Computed values

LiAlO2 (lithium aluminate) [C2/m] by r2SCAN -> bulk elastic modulus 171 GPa
NiBe2 [I4/mmm] by r2SCAN -> bulk elastic modulus 167 GPa
Ti2VSnB4 [P-6m2] by r2SCAN -> bulk elastic modulus 199 GPa
LiAgO2 [C2/m] by r²SCAN+rVV10 -> bulk elastic modulus 87 GPa
LuPdP [Pnma] by r2SCAN -> bulk elastic modulus 133 GPa
GdScSi2 [Pmn21] by PBE -> bulk elastic modulus 91 GPa
Li2Si3C3 [P3m1] by r2SCAN -> bulk elastic modulus 66 GPa
V3B2 [P4/mbm] by PBE -> bulk elastic modulus 257 GPa
K2SrCr2O8 [R-3m] by r²SCAN+rVV10 -> bulk elastic modulus 51 GPa
LiBe2AlO4 [P-3m1] by r2SCAN -> bulk elastic modulus 182 GPa
Ba2VSi2O7Te [Pba2] by r²SCAN+U -> bulk elastic modulus 94 GPa
ordered Ta0.75Nb0.25O2 [C2] by r2SCAN -> bulk elastic modulus 230 GPa
BiRhSe [P213] by r²SCAN+rVV10 -> bulk elastic modulus 117 GPa
ZrNiSb [Pnma] by r2SCAN -> bulk elastic modulus 145 GPa
ZnIn2P2 [Cm] by r²SCAN+rVV10 -> bulk elastic modulus 37 GPa
CaCrO3 [Pnma] by PBE -> bulk elastic modulus 181 GPa [observed: bulk modulus = 189 GPa (perovskite, 298 K, high-pressure x-ray diffraction)]
ScRu2Si2 [I4/mmm] by r2SCAN -> bulk elastic modulus 175 GPa
I2O5 (iodine pentoxide) [P21/c] by r²SCAN+rVV10 -> bulk elastic modulus 32 GPa
CaSn3 [Pm-3m] by r2SCAN -> bulk elastic modulus 50 GPa
ScMgSn [I4/mmm] by r2SCAN -> bulk elastic modulus 65 GPa
HfW3O8 [P3m1] by r2SCAN -> bulk elastic modulus 216 GPa
FeSi-type RuSi [P213] by r²SCAN+rVV10 -> bulk elastic modulus 230 GPa
LiAlF4 (lithium tetrafluoroaluminate) [P2/c] by r2SCAN -> bulk elastic modulus 68 GPa
MoP3S2 [P2/m] by r²SCAN+rVV10 -> bulk elastic modulus 41 GPa